Relaxed structures from a DFT study of these cases:
- C on O's site with added H near the interface of amorphous SiO2 on amorphous InGaZnO4
- C on O's site near the interface of amorphous SiO2 on amorphous InGaZnO4

They can include metastable forms and reference structures, such as a clean host or a free molecule. Learned potentials proposed many of the starting structures, and made any amorphous part.

A periodic cell (CGa20HIn20O149Si35Zn20, charge +3), relaxed in r2SCAN:
246
Lattice="11 0 0 0 11 0 0 0 26.3236" pbc="T T T"
Si 9.361 10.058 0.057
O 4.778 10.287 0.091
O 7.674 9.989 0.236
O 9.905 0.517 0.285
Zn 8.962 2.083 0.346
O 6.806 1.906 0.455
Zn 0.527 5.816 0.461
O 1.618 7.49 0.487
O 4.721 3.703 0.617
Ga 6.308 0.16 0.729
O 2.174 2.501 0.711
O 2.118 10.396 0.805
In 5.469 5.788 0.93
O 9.63 6.039 0.925
O 6.688 7.47 1.126
O 10.09 9.063 1.135
In 8.7 7.593 1.788
Ga 0.957 8.766 1.822
O 9.213 3.284 1.859
Zn 3.048 3.883 1.927
O 1.166 4.786 2.101
In 1.904 1.004 2.159
O 6.042 10.871 2.514
Ga 10.792 3.647 2.683
O 4.31 5.436 2.682
Zn 4.621 9.44 2.663
O 2.755 8.494 2.809
Zn 7.91 2.546 2.953
O 0.011 7.538 3.056
O 0.718 10.279 3.151
O 0.517 2.082 3.31
O 3.493 10.987 3.353
O 3.233 2.608 3.467
O 6.158 2.903 3.491
O 8.188 8.659 3.493
O 7.024 5.652 3.695
Zn 3.693 7.038 3.723
Ga 5.527 4.583 3.829
Zn 0.871 5.963 3.765
Zn 7.53 10.422 3.757
In 5.037 1.244 4.025
O 8.537 1.087 4.064
Ga 2.245 9.845 4.105
O 10.421 4.544 4.329
O 5.155 8.298 4.279
In 10.597 0.705 4.604
Zn 6.895 7.493 4.567
In 9.942 8.266 4.704
O 2.418 6.189 4.944
Ga 2.535 2.226 5.141
In 8.496 5.042 5.079
O 6.327 10.99 5.295
O 1.629 0.641 5.451
O 4.847 4.712 5.554
O 8.508 7.023 5.654
O 2.571 9.108 5.701
O 9.885 10.062 5.66
O 4.222 1.888 5.95
Zn 5.215 9.408 5.964
Zn 10.842 3.642 6.13
O 0.21 7.177 6.056
In 7.832 1.333 6.181
O 7.434 3.565 6.209
O 1.816 3.581 6.269
Ga 3.13 5.016 6.256
O 9.94 1.91 6.358
Ga 1.95 7.577 6.467
Ga 5.61 3.617 6.899
O 9.567 4.889 7.061
O 6.259 8.115 7.09
In 2.034 10.561 7.27
O 3.233 6.531 7.398
Ga 10.137 6.663 7.472
O 4.252 10.181 7.516
Zn 9.942 9.981 7.566
Ga 4.568 1 7.667
O 6.173 1.919 7.651
O 3.835 3.979 7.848
Zn 5.263 6.689 7.899
O 7.904 10.688 8.04
O 9.342 8.192 8.148
Ga 7.58 8.79 8.139
Ga 8.116 4.182 8.155
O 1.604 8.652 8.168
O 2.802 1.307 8.335
O 6.264 4.86 8.3
O 0.268 0.061 8.38
Zn 10.265 1.736 8.378
Ga 2.277 3.072 8.394
O 0.524 6.14 8.702
O 8.448 2.459 8.843
O 0.491 3.242 8.857
Ga 7.147 1.049 9.215
In 2.285 7.08 9.413
O 9.002 5.336 9.501
O 5.229 0.636 9.614
O 4.543 7.555 9.566
Zn 4.583 4.446 9.656
Ga 10.801 4.762 9.671
In 4.721 9.605 9.674
Zn 0.869 9.679 9.885
O 7.344 8.364 9.978
O 3.14 3.158 10.245
O 2.766 10.157 10.414
Ga 8.19 6.716 10.513
In 3.111 1.165 10.684
O 3.254 5.707 10.714
O 10.428 10.454 10.909
O 7.585 0.554 10.982
O 5.765 5.264 11.233
O 1.507 8.108 11.207
In 8.544 9.663 11.267
O 0.5 4.948 11.389
C 7.048 5.352 11.419
Ga 4.591 6.837 11.373
O 9.676 2.443 11.626
Zn 2.323 4.204 11.657
O 9.326 7.546 11.685
Ga 10.682 0.944 11.958
O 7.683 4.426 11.958
O 4.809 8.617 11.995
O 1.421 1.638 12.121
In 7.669 2.276 12.192
In 0.274 6.928 12.423
O 3.881 0.326 12.456
In 2.764 9.348 12.582
Zn 10.487 3.833 12.669
O 5.644 2.438 12.861
O 7.658 9.271 13.196
O 4.419 6.237 13.261
Si 4.911 1.072 13.433
O 9.913 10.978 13.474
O 2.874 4.243 13.579
O 10.122 5.5 13.639
Ga 5.76 9.11 13.59
O 1.928 6.88 13.7
Zn 8.725 7.744 13.671
H 5.169 6.73 13.808
O 6.032 0.002 13.853
O 10.566 8.383 13.877
O 1.396 10.365 13.906
Si 3.019 5.819 14.065
In 1.796 1.585 14.228
O 8.227 1.957 14.237
O 10.869 2.652 14.223
Si 10.873 9.901 14.279
Zn 7.972 10.993 14.258
O 6.205 7.425 14.392
O 4.026 9.222 14.504
O 3.996 1.743 14.619
In 4.855 3.66 14.57
O 6.372 4.871 15.023
Si 9.505 2.509 15.109
Si 9.694 5.416 15.193
O 8.449 6.528 15.267
Si 6.795 6.342 15.463
O 9.091 3.993 15.612
O 3.52 5.676 15.611
O 10.417 10.066 15.837
O 10.92 5.784 16.15
Si 4.034 9.537 16.116
O 1.738 1.787 16.22
O 9.752 1.557 16.385
O 5.418 10.341 16.373
O 7.918 10.771 16.432
O 2.773 10.383 16.634
Si 9.53 0.014 16.793
O 4.347 3.66 16.887
O 6.466 6.787 16.968
O 4.202 8.189 16.979
Si 3.478 5.059 17.128
Si 6.5 0.114 17.247
O 6.17 1.713 17.227
Si 2.356 0.814 17.32
O 1.958 4.811 17.562
Si 0.474 5.497 17.639
Si 4.887 2.457 17.92
Si 5.207 7.289 17.869
O 3.693 1.405 18.058
O 4.299 5.964 18.172
O 0.587 6.959 18.303
O 9.826 10.704 18.326
O 10.479 4.524 18.448
O 1.285 0.588 18.499
O 6.569 10.575 18.757
O 5.84 8.055 19.148
Si 10.853 0.607 19.23
O 10.099 2.031 19.291
O 5.338 3.132 19.303
O 2.631 8.105 19.551
Si 10.32 3.556 19.741
Si 1.201 7.363 19.733
Si 5.937 9.545 19.847
O 4.403 9.915 20.211
O 3.15 3.943 20.427
O 0.22 8.374 20.516
O 0.674 3.533 20.601
Si 4.737 3.827 20.644
O 1.444 6.017 20.575
O 9.09 4.086 20.663
O 0.071 10.995 20.692
O 5.287 5.34 20.822
Si 3.369 8.829 20.808
Si 1.808 4.539 21.085
O 6.758 9.655 21.218
Si 0.635 9.669 21.416
O 2.241 9.628 21.644
O 4.096 7.657 21.679
O 5.058 2.956 21.96
Si 5.033 6.385 22.036
Si 8.854 3.924 22.257
O 6.495 6.922 22.402
O 7.611 2.95 22.54
O 1.94 4.637 22.686
Si 6.838 10.301 22.728
O 6.145 0.763 22.8
O 8.928 7.953 22.78
O 10.252 3.426 22.897
O 10.957 9.614 22.86
Si 6.171 2.357 22.971
O 8.54 5.346 23.019
O 8.434 10.53 22.987
Si 7.868 6.826 23.2
O 4.383 5.531 23.275
Si 9.471 9.361 23.39
O 6.185 9.344 23.832
Si 2.947 5.032 23.876
O 5.814 2.781 24.511
Si 10.641 3.443 24.471
O 2.397 6.332 24.692
O 0.792 2.347 24.766
O 3.032 3.689 24.802
O 7.608 6.89 24.81
O 9.594 9.279 24.988
O 3.027 0.905 25.137
O 10.958 4.917 25.104
O 2.9 9.073 25.054
O 9.167 3.171 25.153
Si 2.284 2.357 25.41
In 8.756 5.237 25.591
In 6.241 8.427 25.618
Si 2.816 7.556 25.674
Si 3.186 10.453 25.89
Si 5.997 3.187 26.069
O 4.364 7.243 26.153
O 6.911 4.536 26.258

A periodic cell (CGa20HIn20O149Si35Zn20, charge +2, net moment 1 μB), relaxed in r2SCAN:
246
Lattice="11 0 0 0 11 0 0 0 26.3236" pbc="T T T"
O 6.884 4.547 0.009
Si 9.333 10.085 0.134
O 4.744 10.277 0.103
O 7.639 9.958 0.203
O 6.728 1.89 0.416
O 9.776 0.542 0.541
O 1.55 7.469 0.512
Zn 8.849 2.145 0.562
O 4.651 3.744 0.587
Zn 0.44 5.787 0.566
Ga 6.292 0.15 0.727
O 2.16 2.493 0.727
O 2.097 10.401 0.812
In 5.39 5.801 0.907
O 9.53 6.018 0.988
O 6.585 7.503 1.175
O 10.008 9.018 1.193
In 8.586 7.576 1.842
Zn 3.026 3.853 1.949
Ga 0.934 8.714 1.876
In 1.911 0.986 2.179
O 9.08 3.21 2.17
O 1.081 4.715 2.185
O 6.069 10.787 2.503
Zn 4.619 9.361 2.637
O 4.303 5.407 2.687
Ga 10.717 3.59 2.845
O 2.732 8.439 2.832
O 0.032 7.448 3.089
O 0.756 10.239 3.13
O 6.033 2.834 3.184
O 3.523 10.916 3.333
O 0.51 2.023 3.376
Zn 7.878 2.423 3.397
O 3.182 2.531 3.454
O 8.176 8.499 3.678
Ga 5.547 4.499 3.772
Zn 0.869 5.87 3.846
Zn 3.678 6.987 3.757
Zn 7.428 10.252 3.83
O 7.009 5.618 3.926
In 5.049 1.192 3.994
Ga 2.264 9.813 4.147
O 8.567 0.801 4.216
O 5.148 8.235 4.241
O 10.384 4.487 4.507
In 10.65 0.56 4.593
Zn 6.846 7.399 4.839
In 9.987 8.084 4.758
O 2.417 6.126 4.992
Ga 2.564 2.152 5.157
In 8.405 4.889 5.317
O 6.225 10.901 5.296
O 1.753 0.513 5.42
O 4.764 4.559 5.447
O 7.283 3.117 5.632
O 2.685 8.98 5.71
O 10.572 9.78 5.687
O 4.269 1.842 5.935
O 8.646 6.903 5.889
Zn 5.059 9.341 5.929
O 0.218 7.026 6.187
In 7.871 1.157 6.341
O 1.839 3.489 6.295
Zn 10.825 3.504 6.263
Ga 3.142 4.907 6.275
O 10.074 1.695 6.359
Ga 1.954 7.492 6.537
Ga 5.638 3.45 6.706
O 6.196 7.931 6.87
O 9.426 4.635 7.242
In 2.075 10.423 7.264
O 3.224 6.385 7.444
Ga 9.998 6.455 7.462
Zn 10.025 10.101 7.455
O 8.162 10.301 7.478
O 6.145 1.793 7.647
O 4.317 10.08 7.615
Ga 4.534 0.908 7.697
O 6.507 4.904 7.69
O 3.959 3.851 7.867
Zn 5.259 6.538 7.9
Ga 7.458 8.675 7.974
O 2.773 1.198 8.248
O 1.706 8.544 8.209
Zn 10.351 1.63 8.416
Ga 2.354 2.966 8.408
O 0.37 10.933 8.441
O 8.476 2.188 8.499
Ga 7.96 4.021 8.554
O 8.782 7.444 8.57
O 0.423 6.062 8.739
O 0.537 3.17 8.803
In 2.347 6.921 9.446
Ga 6.809 1.511 9.463
O 4.612 7.494 9.565
O 5.077 0.663 9.726
Ga 10.809 4.623 9.707
Zn 4.781 4.022 9.764
O 6.959 8.999 9.753
In 4.827 9.549 9.841
O 6.603 3.369 9.909
O 8.953 4.966 9.881
Zn 0.949 9.686 10.022
O 3.094 3.032 10.214
Ga 8.336 6.697 10.251
O 3.604 5.514 10.598
O 2.873 10.125 10.752
O 10.369 10.558 10.811
O 7.689 0.841 10.932
In 3.138 1.136 10.967
In 8.43 9.857 11.018
O 1.443 8.027 11.068
O 0.592 5.06 11.327
O 6.705 6.038 11.28
O 9.748 2.728 11.441
Ga 4.834 6.72 11.426
O 9.172 7.644 11.53
Zn 2.404 4.253 11.552
In 7.694 2.852 11.818
Ga 10.566 1.089 11.85
O 1.277 1.758 11.968
O 4.787 8.542 12.037
O 5.662 2.528 12.288
C 7.221 5.221 12.303
In 0.185 7.008 12.383
H 8.216 5.578 12.585
Zn 10.7 3.947 12.672
In 2.712 9.024 12.771
O 7.583 9.574 12.892
O 3.579 1.109 13.04
O 4.461 5.824 13.128
O 9.876 0.162 13.37
Si 5.076 1.587 13.499
O 2.366 4.255 13.481
O 2.118 6.975 13.462
O 10.149 5.622 13.622
Zn 8.52 7.995 13.563
Ga 5.765 9.264 13.557
O 5.917 0.206 13.687
O 10.406 8.498 13.699
O 1.339 10.3 13.704
Zn 7.874 0.339 13.809
In 5.84 4.314 13.926
In 1.899 2.044 14.021
O 8.186 2.275 13.965
Si 3.02 5.704 13.952
Si 10.809 10.011 14.122
O 10.843 2.75 14.156
O 6.633 7.772 14.352
O 4.066 9.262 14.505
O 5.005 2.612 14.725
Si 9.435 2.666 14.973
Si 9.754 5.575 15.209
O 8.648 6.766 15.432
O 9.074 4.149 15.518
O 3.383 5.69 15.519
O 6.386 5.345 15.553
Si 6.984 6.801 15.627
O 10.36 10.166 15.679
O 2.077 2.094 15.99
O 0.057 5.768 16.117
Si 4.018 9.735 16.089
O 9.634 1.652 16.202
O 5.362 10.604 16.279
O 7.864 10.828 16.419
O 2.712 10.59 16.464
Si 9.464 0.103 16.645
Si 3.564 5.15 17.05
O 6.589 7.502 17.015
Si 2.44 1.059 17.148
O 4.383 3.78 17.064
O 4.144 8.493 17.096
Si 6.487 0.221 17.241
O 6.279 1.82 17.364
Si 0.563 5.567 17.642
O 2.065 4.971 17.651
Si 4.944 2.565 17.947
Si 5.21 7.558 17.879
O 3.764 1.457 18.011
O 4.435 6.152 17.98
O 1.228 0.972 18.208
O 9.873 10.838 18.168
O 0.57 7.05 18.291
O 10.545 4.608 18.465
O 6.463 10.577 18.725
Si 10.882 0.766 19.052
O 10.041 2.13 19.277
O 5.707 8.13 19.316
O 5.358 3.125 19.414
O 2.604 8.152 19.619
Si 10.316 3.641 19.747
Si 1.157 7.428 19.737
Si 5.861 9.65 19.906
O 4.34 10.018 20.346
O 3.123 4.04 20.411
O 0.24 0.077 20.456
O 0.161 8.441 20.506
O 0.647 3.564 20.647
O 1.35 6.072 20.585
Si 4.702 3.889 20.665
O 9.106 4.185 20.704
O 5.254 5.405 20.865
Si 3.328 8.879 20.883
Si 1.777 4.603 21.077
Si 0.595 9.775 21.332
O 6.73 9.793 21.255
O 2.168 9.642 21.713
O 4.053 7.711 21.767
O 4.958 3.052 22.025
Si 5.008 6.442 22.08
Si 8.822 3.995 22.285
O 6.479 6.98 22.449
O 7.538 3.061 22.535
O 1.928 4.695 22.68
O 10.812 9.864 22.722
Si 6.738 10.387 22.782
O 6.063 0.857 22.852
O 8.902 8.06 22.891
Si 6.104 2.454 22.986
O 10.164 3.436 22.994
O 8.54 5.423 23.081
O 8.311 10.622 23.138
O 4.368 5.587 23.335
Si 7.849 6.905 23.253
Si 9.433 9.508 23.432
O 6.049 9.405 23.849
Si 2.923 5.051 23.884
O 5.778 2.891 24.523
Si 10.575 3.424 24.562
O 2.34 6.327 24.719
O 0.742 2.335 24.818
O 2.975 3.691 24.793
O 7.564 6.943 24.867
O 9.729 9.47 25.017
O 3 0.908 25.141
O 2.835 9.072 25.069
O 10.902 4.909 25.181
O 9.133 3.148 25.303
Si 2.252 2.359 25.422
In 8.704 5.253 25.603
In 6.158 8.458 25.624
Si 2.742 7.557 25.689
Si 3.151 10.455 25.894
Si 5.953 3.208 26.092
O 4.295 7.266 26.173

A periodic cell (CGa20HIn20O149Si35Zn20, charge +3), relaxed in r2SCAN:
246
Lattice="11 0 0 0 11 0 0 0 26.3236" pbc="T T T"
O 6.893 4.534 0.008
Si 9.344 10.082 0.134
O 4.733 10.261 0.138
O 7.649 9.945 0.216
O 6.748 1.88 0.424
Zn 8.885 2.14 0.513
O 1.563 7.453 0.498
O 9.794 0.533 0.56
O 4.663 3.717 0.592
Zn 0.441 5.782 0.574
Ga 6.3 0.14 0.729
O 2.151 2.482 0.733
O 2.07 10.372 0.82
In 5.391 5.785 0.887
O 9.527 6.024 0.972
O 6.547 7.515 1.179
O 10.024 9.012 1.186
In 8.559 7.589 1.781
Ga 0.952 8.713 1.837
Zn 3.041 3.841 1.945
O 9.143 3.221 2.118
In 1.9 0.973 2.179
O 1.117 4.714 2.188
O 6.08 10.799 2.513
Zn 4.652 9.36 2.606
O 4.34 5.386 2.687
Ga 10.768 3.578 2.839
O 2.795 8.428 2.803
O 0.1 7.436 3.051
O 6.078 2.815 3.229
O 0.752 10.193 3.173
Zn 7.915 2.387 3.264
O 3.523 10.925 3.317
O 0.531 2.003 3.403
O 3.202 2.543 3.469
O 8.194 8.518 3.624
Zn 3.743 6.979 3.728
Ga 5.578 4.485 3.778
Zn 7.455 10.269 3.821
O 7.039 5.605 3.9
Zn 0.919 5.877 3.859
In 5.05 1.188 4.008
Ga 2.305 9.776 4.106
O 8.579 0.834 4.2
O 5.192 8.243 4.251
O 10.439 4.473 4.501
In 10.65 0.554 4.645
In 10.03 8.135 4.663
Zn 6.899 7.399 4.776
O 2.503 6.115 4.983
Ga 2.538 2.149 5.146
In 8.467 4.873 5.256
O 6.263 10.908 5.313
O 1.71 0.521 5.445
O 4.818 4.547 5.47
O 7.311 3.178 5.734
O 2.732 9.02 5.698
O 8.709 6.891 5.797
O 10.352 9.806 5.752
O 4.222 1.783 5.93
Zn 5.081 9.352 5.923
O 0.317 7.056 6.041
In 7.893 1.18 6.317
O 1.859 3.497 6.322
Zn 10.84 3.526 6.288
Ga 3.191 4.902 6.282
O 10.059 1.743 6.369
Ga 2.04 7.498 6.486
Ga 5.705 3.523 6.764
O 6.265 7.969 6.894
O 9.461 4.699 7.243
Ga 10.101 6.499 7.302
In 2.035 10.446 7.26
O 3.296 6.406 7.434
Zn 9.989 9.829 7.611
O 4.324 10.094 7.619
Ga 4.511 0.935 7.66
O 6.124 1.836 7.654
O 8.115 10.486 7.694
O 3.97 3.84 7.874
O 6.465 4.95 7.857
Zn 5.28 6.617 7.931
Ga 7.514 8.778 7.929
O 1.729 8.548 8.16
O 2.757 1.199 8.297
O 9.215 7.84 8.328
Zn 10.332 1.593 8.391
Ga 2.335 2.983 8.393
O 0.319 10.889 8.45
O 8.495 2.289 8.564
Ga 7.97 4.101 8.64
O 0.512 6.064 8.626
O 0.512 3.176 8.818
Ga 6.855 1.511 9.387
In 2.346 6.944 9.409
Ga 10.799 4.706 9.614
O 4.595 7.568 9.595
O 5.088 0.651 9.73
Zn 4.812 4.02 9.745
O 8.942 5.256 9.796
O 7.258 8.569 9.804
In 4.698 9.599 9.806
O 6.653 3.358 10.049
Ga 8.527 7.081 9.993
Zn 0.932 9.701 10.036
O 3.1 3.072 10.213
O 3.587 5.547 10.586
O 7.618 0.65 10.829
O 2.815 10.16 10.757
In 3.086 1.171 10.936
O 10.405 10.579 10.891
O 1.446 8.024 11.06
In 8.505 9.805 11.175
O 0.523 5.063 11.289
O 6.603 6.128 11.432
O 9.656 2.672 11.501
Zn 2.348 4.286 11.522
Ga 4.712 6.78 11.472
O 9.251 7.681 11.532
Ga 10.597 1.087 11.947
In 7.668 2.441 11.918
O 1.269 1.838 11.987
H 8.131 5.136 12.095
O 4.745 8.591 12.053
C 7.039 5.271 12.247
O 5.678 2.532 12.389
In 0.173 7.008 12.386
Zn 10.626 3.96 12.644
In 2.677 9.065 12.792
O 3.551 1.073 13.006
O 7.585 9.548 13.025
O 4.389 5.848 13.153
O 9.825 0.135 13.426
Si 5.016 1.545 13.544
O 2.3 4.293 13.467
O 2.066 7.008 13.493
O 10.064 5.628 13.603
Ga 5.739 9.23 13.589
O 5.899 0.196 13.722
Zn 8.53 7.964 13.674
O 10.408 8.483 13.749
O 1.305 10.327 13.708
In 5.723 4.295 13.947
In 1.921 2.122 14.037
Si 2.955 5.729 13.978
O 8.143 2.198 14.057
O 10.806 2.741 14.123
Zn 7.836 0.224 14.167
Si 10.795 10.003 14.163
O 6.569 7.674 14.327
O 4.045 9.248 14.525
O 4.824 2.596 14.736
Si 9.433 2.65 14.995
Si 9.724 5.562 15.207
O 8.604 6.744 15.447
O 9.06 4.132 15.525
O 3.344 5.678 15.535
O 6.383 5.266 15.561
Si 6.931 6.741 15.629
O 10.364 10.15 15.728
O 2.01 2.101 16.009
O 0.033 5.773 16.102
Si 3.998 9.727 16.108
O 9.675 1.653 16.232
O 5.37 10.566 16.283
O 7.865 10.867 16.364
O 2.703 10.606 16.45
Si 9.483 0.111 16.68
O 6.53 7.469 16.996
O 4.356 3.779 17.075
Si 3.522 5.139 17.072
O 4.106 8.494 17.122
Si 6.473 0.217 17.245
Si 2.404 1.06 17.156
O 6.244 1.811 17.349
Si 0.528 5.57 17.638
O 2.021 4.947 17.652
Si 5.172 7.547 17.894
O 3.732 1.457 18.012
Si 4.917 2.561 17.956
O 4.387 6.147 17.997
O 1.19 0.937 18.207
O 9.82 10.841 18.212
O 0.565 7.052 18.284
O 10.497 4.62 18.449
O 6.497 10.558 18.713
Si 10.855 0.769 19.082
O 10.021 2.14 19.278
O 5.715 8.121 19.309
O 5.353 3.113 19.415
O 2.61 8.151 19.61
Si 10.297 3.655 19.741
Si 1.161 7.43 19.731
Si 5.874 9.639 19.904
O 4.351 10.015 20.322
O 3.126 4.043 20.401
O 0.221 0.089 20.484
O 0.168 8.452 20.493
O 0.645 3.573 20.61
O 1.352 6.076 20.582
Si 4.704 3.888 20.667
O 9.098 4.203 20.705
O 5.26 5.404 20.857
Si 3.335 8.882 20.872
Si 1.776 4.602 21.065
Si 0.6 9.775 21.337
O 6.739 9.783 21.25
O 2.179 9.653 21.698
O 4.061 7.715 21.757
O 4.962 3.053 22.026
Si 5.007 6.439 22.075
Si 8.825 4 22.286
O 7.545 3.061 22.533
O 6.475 6.975 22.458
O 1.923 4.668 22.669
O 10.828 9.842 22.732
O 6.072 0.856 22.833
Si 6.749 10.389 22.776
O 8.9 8.056 22.896
Si 6.111 2.451 22.981
O 10.182 3.447 22.974
O 8.539 5.42 23.099
O 8.323 10.62 23.126
O 4.36 5.576 23.321
Si 7.846 6.904 23.262
Si 9.439 9.502 23.43
O 6.054 9.418 23.85
Si 2.917 5.037 23.871
O 5.787 2.873 24.524
Si 10.587 3.42 24.544
O 2.328 6.321 24.689
O 0.744 2.323 24.812
O 2.973 3.685 24.797
O 7.56 6.944 24.877
O 9.73 9.474 25.016
O 2.841 9.064 25.069
O 2.997 0.894 25.164
O 10.91 4.894 25.188
O 9.13 3.139 25.261
Si 2.25 2.351 25.426
In 8.712 5.241 25.587
In 6.141 8.451 25.611
Si 2.744 7.539 25.666
Si 3.142 10.438 25.907
Si 5.966 3.192 26.091
O 4.298 7.236 26.137

A periodic cell (CGa20HIn20O149Si35Zn20, charge +1), relaxed in r2SCAN:
246
Lattice="11 0 0 0 11 0 0 0 26.3236" pbc="T T T"
O 6.878 4.537 0.036
Si 9.323 10.067 0.135
O 4.739 10.268 0.1
O 7.629 9.945 0.188
O 6.707 1.876 0.399
O 9.757 0.53 0.528
O 1.532 7.46 0.524
Zn 8.824 2.131 0.598
O 4.635 3.743 0.586
Zn 0.439 5.766 0.574
Ga 6.285 0.137 0.729
O 2.155 2.477 0.724
O 2.1 10.401 0.807
In 5.385 5.793 0.935
O 9.531 5.995 1
O 6.6 7.481 1.182
O 9.993 9.003 1.199
In 8.601 7.547 1.879
Ga 0.915 8.688 1.905
Zn 3.01 3.837 1.955
In 1.915 0.971 2.187
O 9.048 3.184 2.203
O 1.067 4.694 2.186
O 6.072 10.758 2.498
Zn 4.609 9.335 2.645
O 4.28 5.387 2.692
O 2.698 8.415 2.846
Ga 10.695 3.571 2.853
O 10.992 7.426 3.108
O 0.759 10.233 3.111
O 6.017 2.81 3.158
O 3.527 10.882 3.33
O 0.492 2.002 3.362
O 3.171 2.497 3.44
Zn 7.868 2.422 3.486
O 8.173 8.474 3.698
Ga 5.534 4.469 3.765
Zn 3.651 6.966 3.772
Zn 7.421 10.222 3.841
O 6.998 5.588 3.914
Zn 0.844 5.845 3.856
In 5.055 1.162 3.984
O 8.569 0.754 4.228
O 5.137 8.199 4.218
Ga 2.249 9.805 4.163
O 10.368 4.479 4.502
In 10.652 0.533 4.585
Zn 6.829 7.366 4.843
In 9.968 8.044 4.811
O 2.389 6.109 5.004
Ga 2.588 2.135 5.163
In 8.377 4.879 5.344
O 6.205 10.863 5.289
O 1.784 0.489 5.4
O 4.745 4.529 5.431
O 7.3 3.057 5.577
O 2.704 8.943 5.709
O 10.7 9.731 5.651
O 4.303 1.838 5.923
O 8.61 6.887 5.907
Zn 5.045 9.304 5.921
Zn 10.837 3.476 6.246
O 10.089 1.664 6.344
O 1.842 3.469 6.267
Ga 3.136 4.884 6.283
O 0.194 6.993 6.256
In 7.882 1.105 6.363
Ga 1.943 7.469 6.554
Ga 5.623 3.397 6.681
O 6.169 7.883 6.842
O 9.434 4.581 7.214
O 8.242 10.163 7.302
In 2.121 10.398 7.255
O 3.216 6.358 7.449
Zn 10.097 10.047 7.413
O 6.176 1.762 7.645
O 6.547 4.87 7.574
Ga 10.019 6.378 7.557
O 4.33 10.057 7.615
Ga 4.577 0.88 7.716
O 3.966 3.837 7.864
Zn 5.263 6.49 7.899
Ga 7.477 8.603 7.914
O 2.814 1.184 8.209
O 1.723 8.514 8.222
Zn 10.377 1.588 8.398
Ga 2.381 2.934 8.436
O 0.415 10.909 8.394
O 8.489 2.108 8.492
Ga 7.963 3.962 8.49
O 8.736 7.357 8.596
O 0.563 3.117 8.791
O 0.423 5.959 8.805
In 2.336 6.872 9.464
Ga 6.825 1.502 9.556
O 4.641 7.472 9.559
O 6.963 9.122 9.631
O 5.118 0.642 9.727
O 6.603 3.371 9.809
Zn 4.79 4.018 9.799
Ga 10.801 4.486 9.804
O 8.957 4.902 9.814
In 4.836 9.525 9.845
Zn 1.022 9.7 10.015
O 3.111 3.02 10.224
Ga 8.297 6.576 10.291
O 3.62 5.506 10.614
O 10.416 10.58 10.726
O 2.907 10.163 10.764
In 8.499 9.819 10.886
O 7.809 0.891 11.014
In 3.275 1.16 11.063
O 1.473 8.032 11.069
O 6.678 6.027 11.243
O 9.877 2.805 11.309
O 0.615 5.071 11.366
Ga 4.872 6.729 11.434
O 9.181 7.624 11.468
Zn 2.423 4.246 11.574
Ga 10.619 1.136 11.749
In 7.756 3.115 11.749
O 1.341 1.755 11.974
O 4.792 8.57 12.036
O 5.659 2.401 12.086
C 7.251 5.159 12.34
In 0.173 7.025 12.37
Zn 10.685 3.987 12.712
O 7.537 9.573 12.701
H 8.084 5.709 12.775
In 2.721 9.02 12.782
O 3.616 1.162 13.145
O 4.431 5.924 13.15
O 9.902 0.211 13.251
Zn 7.867 0.474 13.274
Si 5.156 1.67 13.446
O 2.373 4.288 13.499
O 2.071 7.009 13.499
Zn 8.487 8.056 13.489
Ga 5.781 9.344 13.547
O 10.141 5.666 13.649
O 10.358 8.544 13.629
O 5.962 0.259 13.697
O 1.333 10.294 13.692
O 8.221 2.321 13.839
In 1.896 2.081 14.027
In 5.939 4.523 13.981
Si 3.003 5.748 13.963
Si 10.78 10.055 14.052
O 10.842 2.775 14.173
O 6.717 7.932 14.428
O 4.079 9.306 14.508
O 5.171 2.752 14.624
Si 9.394 2.674 14.926
Si 9.728 5.587 15.229
O 9.014 4.16 15.478
O 3.353 5.736 15.534
O 8.664 6.791 15.524
O 10.296 10.207 15.596
O 6.297 5.538 15.678
Si 7.015 6.94 15.71
O 2.12 2.162 15.993
O 0.048 5.712 16.134
Si 4.014 9.786 16.088
O 9.543 1.663 16.166
O 5.344 10.663 16.304
O 2.704 10.643 16.466
Si 9.431 0.111 16.618
O 7.851 10.772 16.581
Si 3.584 5.192 17.05
Si 2.466 1.119 17.146
O 4.411 3.823 17.054
O 6.611 7.664 17.091
O 4.119 8.543 17.104
Si 6.468 0.246 17.288
O 6.303 1.858 17.376
O 2.092 4.99 17.677
Si 0.575 5.546 17.65
Si 4.971 2.61 17.94
Si 5.195 7.627 17.898
O 3.793 1.502 18.01
O 4.448 6.203 17.981
O 9.974 10.84 18.106
O 1.272 1.074 18.227
O 0.553 7.034 18.297
O 10.57 4.582 18.487
O 6.347 10.652 18.795
Si 10.921 0.774 19.027
O 10.037 2.107 19.298
O 5.367 3.168 19.415
O 5.631 8.177 19.366
Si 1.125 7.417 19.747
O 2.571 8.15 19.655
Si 10.321 3.617 19.763
Si 5.787 9.693 19.959
O 0.283 0.056 20.419
O 3.114 4.05 20.42
O 4.273 10.036 20.442
O 0.115 8.423 20.513
O 1.314 6.061 20.598
O 0.643 3.543 20.68
Si 4.694 3.901 20.669
O 9.104 4.166 20.711
O 5.242 5.415 20.887
Si 3.281 8.863 20.936
Si 1.765 4.599 21.09
Si 0.555 9.762 21.328
O 6.684 9.813 21.293
O 4.014 7.693 21.81
O 2.106 9.588 21.777
O 4.946 3.049 22.023
Si 4.99 6.44 22.108
Si 8.808 3.979 22.288
O 7.525 3.042 22.533
O 6.46 6.986 22.47
O 1.924 4.703 22.691
O 10.734 9.908 22.69
Si 6.683 10.385 22.826
O 6.019 0.859 22.904
O 8.88 8.055 22.896
Si 6.084 2.458 22.997
O 10.142 3.419 23.01
O 8.521 5.412 23.072
O 8.251 10.61 23.204
Si 7.837 6.893 23.261
O 4.367 5.572 23.363
Si 9.395 9.506 23.445
Si 2.917 5.04 23.901
O 5.986 9.39 23.873
O 5.768 2.927 24.523
Si 10.56 3.407 24.578
O 2.338 6.31 24.746
O 0.73 2.32 24.821
O 2.964 3.671 24.791
O 7.561 6.927 24.875
O 9.734 9.449 25.02
O 2.994 0.895 25.128
O 2.828 9.056 25.076
O 10.892 4.896 25.183
O 9.124 3.134 25.331
Si 2.242 2.34 25.423
In 8.694 5.239 25.623
In 6.152 8.443 25.645
Si 2.734 7.548 25.712
Si 3.148 10.445 25.893
Si 5.941 3.207 26.101
O 4.285 7.261 26.205
